Simulation summary

Within GFN1-xTB (tight binding), a neutral missing B atom (site 2 of 6) in B8N3P4As in #25 (supercell size: 64 atoms) is found to have a calculated occupied-unoccupied gap of 0.000 eV.
Within HSEsol, a neutral As-on-Sb antisite in In6PAs3Sb2 in #115 (supercell size: 24 atoms) is found to have a calculated occupied-unoccupied gap of 0.066 eV.
Ga5SnP2As2Sb2 in Cm (middle pair) was studied in r2SCAN+rVV10+SOC, where its calculated occupied-unoccupied gap equals 0.000 eV.
Within hybrid DFT (HSE06), La substituting for Ca (site 2 of 2) in Ca3As2P in P-62m (1 in 18) is found to have a calculated occupied-unoccupied gap of 0.000 eV.
In6N2P3As in Cm was studied in r2SCAN+D3(BJ)-ATM, where its calculated occupied-unoccupied gap equals 0.000 eV.
A neutral Hg vacancy (site 3 of 5) in MgHg5SeTe5 in P1 (36-atom cell) was studied in DFT (PBEsol), where its calculated occupied-unoccupied gap equals 0.000 eV.
A Ge atom occupying a Ga lattice site (site 2 of 4) in Ga8PAs7 in #146 (1 out of 16) was studied in DFT (LDA), where its calculated occupied-unoccupied gap equals 0.000 eV.
An As atom occupying a Sb lattice site (next to 1 Co, 1 Rh and 2 Sb) in Co3RhSb12 in #148 (1 out of 24) was studied in r2SCAN+rVV10, where its calculated occupied-unoccupied gap equals 0.144 eV.
Sr2BaO in #227 was studied in DFT (LDA), where its calculated occupied-unoccupied gap equals 0.000 eV.
A K atom occupying a Ba lattice site in Zn2BaSb2 in #62 (25% K doping) was studied in SG4, where its calculated occupied-unoccupied gap equals 0.000 eV.
A Sb atom occupying a Te lattice site in GaHg2AgTe4 in #121 (1 out of 16) was studied in WC, where its calculated occupied-unoccupied gap equals 0.000 eV.
Within hybrid DFT (HSE06), a Bi atom occupying a Ti lattice site in TiCr2NiO6 in #146 (1 out of 4) is found to have a calculated occupied-unoccupied gap of 1.547 eV, a net magnetic moment of the simulation cell (spin only) of 15 μB and a largest on-site spin moment of 2.615 μB.
As substituting for S (site 6 of 8) in TiSn3S8 in P3m1 (1 in 24) was studied in optB86b-vdW (remark: doubtful: the moment doesn't fit the electron count, so bands are partly filled on this k-mesh), where its calculated occupied-unoccupied gap equals 0.000 eV.
Within hybrid DFT (HSE06), KCeSiS4 in P21/m is found to have a calculated occupied-unoccupied gap of 3.112 eV and a largest on-site spin moment of 0.983 μB.
Ge substituting for O (2-fold site) in palmierite-type Ba3Nb2O8 in R-3m (1 in 32) was studied in AM05, where its calculated occupied-unoccupied gap equals 0.885 eV.
A neutral Te vacancy (site 4 of 4) in CdZn6Se3Te4 in R3m (42-atom cell) was studied in DFT (PBEsol) (remark: doubtful: it relaxed to a cell whose proportions differ from the given one's by over 8%), where its calculated occupied-unoccupied gap equals 0.000 eV.